Calculated properties

Within r²SCAN+rVV10, the (010) facet of La3N2 [C2/m, no. 12] is found to have a work function of 2.78 eV. Ca8Mg8(NO4)(AsO4)7F8 [C2] was studied in DFT (r2SCAN), where its formation energy equals -2.63 eV/atom. Within hybrid DFT (HSE06), VHfO4 [C2/m, no. 12] is found to have a calculated band gap of 3.16 eV. InTi3 [P2_1/m, no. 11] was studied in DFT (r2SCAN), where its volume equals 18.3 Å³/atom.